First-principles data

Compound & Case & Theory & Remark & Result \\
\hline
bare Cu(100) & F atom (in FN; bonded to N) of reacted NF3 (split into FN (on Cu) and 2 × F (on Cu)), coverage 0.99 per nm² & r2SCAN on r2SCAN+rVV10 geometries & other products may be lower & net Bader charge of the fluorine atom in the ground state -0.36 e; final-state Bader charge of F, including the core-hole charge 0.10 e; screening electrons gained by the adsorbate with the core hole (Bader count, which overstates charge transfer) 0.74 \\
hydroxylated (-111) surface of monoclinic HfO$_{2}$ with 2.3 terminal OH/nm² and 2.3 bridging OH/nm² & band of the Hf-O stretch of O bonded to two Hf and Ru (mixed with the antisymmetric Hf-O stretch of O bonded to three Hf and Ru; Ru-O stretch of O bonded to two Hf and Ru; the higher in wavenumber of 2 such; one mode per cell) at the reacting site after the step O-H* + RuCp2 → O-Ru(C5H5)* + CpH, simulation cell of 1.3 nm² & DFT-PBEsol & the product may have lower forms & bond length averaged over the stretching bonds 2.045 Å \\
a-InGaZnO (In:Ga:Zn = 2:1:2) & O atom (bonded to 2 In and 2 Zn; 3.26 Å from the defect) at an O vacancy holding one H (charge -1; as H on metal; the missing O was bonded to 2 In and 2 Zn; nearest metals In at 2.0 Å, Zn at 2.0 Å, In at 2.1 Å, Zn at 2.3 Å and Ga at 3.4 Å) & DFT-r2SCAN & such values missed their lab check; a learned potential made the glass; it may ionize in a larger cell; metals trap two of the electrons, and in HSE06 such forms are almost never as stable as charge +1 & electric quadrupole coupling constant C_Q of the O-17 nucleus 0.99 MHz; EFG tensor asymmetry 0.84 \\
AlN & (Ti$_{Al}$–Zn$_{Al}$) defect complex, charge +1, spin 1/2, about Cs symmetry, nucleus: N with 3 Al at 1.90 to 1.91 Å and 1 Zn at 2.21 Å, with the most spin & DFT-HSE06 & - & p-orbital spin population in the atom's PAW sphere 0.403 electrons \\